With r²SCAN+U+rVV10 shifted to the HSE06 gap, we obtain for Rb2CuCoBr6 in P-1 a theoretical onset above band gap of 0.24 eV, an onset of direct absorption at 10 per μm of 1.88 eV, a direct absorption at 589 nm of 17 per μm and an efficiency of an ideal solar cell 0.5 μm thick by direct absorption of 23.2 %. Calculations on rhombohedral Sb2Te3 in R-3m with r²SCAN+rVV10 shifted to the HSE06 gap yield a theoretical onset above band gap of 0.16 eV, an onset of direct absorption at 10 per μm of 0.91 eV, a direct absorption at 589 nm of 130 per μm and an efficiency of an ideal solar cell 0.5 μm thick by direct absorption of 10.8 %. Calculations on SrLaMnSnO6 in P1 with r²SCAN+U shifted to the HSE06 gap yield a theoretical onset above band gap of 0.46 eV, an onset of direct absorption at 10 per μm of 2.90 eV, a direct absorption at 589 nm of 0.00 per μm and an efficiency of an ideal solar cell 0.5 μm thick by direct absorption of 7.2 %. Calculations on KSb2O4H2Te2 in #148 with r²SCAN shifted to the HSE06 gap yield a theoretical onset above band gap of 0.15 eV, an onset of direct absorption at 10 per μm of 1.45 eV, a direct absorption at 589 nm of 32 per μm and an efficiency of an ideal solar cell 0.5 μm thick by direct absorption of 27.9 %. Calculations on Li2CoRh2O6 in #12 with r²SCAN+U shifted to the HSE06 gap yield a theoretical onset above band gap of 0.08 eV, an onset of direct absorption at 10 per μm of 1.76 eV, a direct absorption at 589 nm of 3.7 per μm and an efficiency of an ideal solar cell 0.5 μm thick by direct absorption of 26.7 %. With r²SCAN+rVV10 shifted to the HSE06 gap, we obtain for SrThP2 in #166 a theoretical onset above band gap of 0.32 eV, an onset of direct absorption at 10 per μm of 1.43 eV, a direct absorption at 589 nm of 22 per μm and an efficiency of an ideal solar cell 0.5 μm thick by direct absorption of 21.5 %. With r²SCAN+rVV10 shifted to the HSE06 gap, we obtain for MnIn2Zr2Se6 in #12 a theoretical onset above band gap of 0.62 eV, an onset of direct absorption at 10 per μm of 1.53 eV, a direct absorption at 589 nm of 23 per μm and an efficiency of an ideal solar cell 0.5 μm thick by direct absorption of 8.2 %. With r²SCAN shifted to the HSE06 gap, we obtain for EuLuCuS3 in #63 a theoretical onset above band gap of 0.07 eV, an onset of direct absorption at 10 per μm of 1.71 eV, a direct absorption at 589 nm of 9.3 per μm and an efficiency of an ideal solar cell 0.5 μm thick by direct absorption of 29.0 %. With r²SCAN shifted to the HSE06 gap, we obtain for Ca3Hf2ZrN6 in #12 a theoretical onset above band gap of 0.83 eV, an onset of direct absorption at 10 per μm of 2.38 eV, a direct absorption at 589 nm of 0.00 per μm and an efficiency of an ideal solar cell 0.5 μm thick by direct absorption of 9.7 %. Calculations on La2Se2S in #72 with r²SCAN+rVV10 shifted to the HSE06 gap yield a theoretical onset above band gap of 1.42 eV, an onset of direct absorption at 10 per μm of 3.12 eV, a direct absorption at 589 nm of 0.35 per μm and an efficiency of an ideal solar cell 0.5 μm thick by direct absorption of 6.4 %. Calculations on Na4ReO5 in P-1 with r²SCAN shifted to the HSE06 gap yield a theoretical onset above band gap of 0.03 eV, an onset of direct absorption at 10 per μm of 1.77 eV, a direct absorption at 589 nm of 11 per μm and an efficiency of an ideal solar cell 0.5 μm thick by direct absorption of 19.3 %. Calculations on KTmTe2 in #166 with r²SCAN+rVV10 shifted to the HSE06 gap (remark: 4f levels left out) yield a theoretical onset above band gap of 1.14 eV, an onset of direct absorption at 10 per μm of 3.14 eV, a direct absorption at 589 nm of 0.00 per μm and an efficiency of an ideal solar cell 0.5 μm thick by direct absorption of 1.9 %. Calculations on RbP7 in #57 with r²SCAN+rVV10 shifted to the HSE06 gap yield a theoretical onset above band gap of 0.67 eV, an onset of direct absorption at 10 per μm of 3.13 eV, a direct absorption at 589 nm of 0.034 per μm and an efficiency of an ideal solar cell 0.5 μm thick by direct absorption of 9.1 %. With r²SCAN+U+rVV10 shifted to the HSE06 gap, we obtain for TlPuTiCl6 in C2/c a theoretical onset above band gap of 0.00 eV, an onset of direct absorption at 10 per μm of 1.68 eV, a direct absorption at 589 nm of 1.2 per μm and an efficiency of an ideal solar cell 0.5 μm thick by direct absorption of 16.1 %. Calculations on KTbTeSe in #160 with r²SCAN+rVV10 shifted to the HSE06 gap (remark: 4f levels left out) yield a theoretical onset above band gap of 0.93 eV, an onset of direct absorption at 10 per μm of 3.03 eV, a direct absorption at 589 nm of 0.00 per μm and an efficiency of an ideal solar cell 0.5 μm thick by direct absorption of 3.3 %. With r²SCAN+U+rVV10 shifted to the HSE06 gap, we obtain for (NH4)2MoCl6 in #12 a theoretical onset above band gap of 0.78 eV, an onset of direct absorption at 10 per μm of 2.49 eV, a direct absorption at 589 nm of 0.39 per μm and an efficiency of an ideal solar cell 0.5 μm thick by direct absorption of 12.7 %.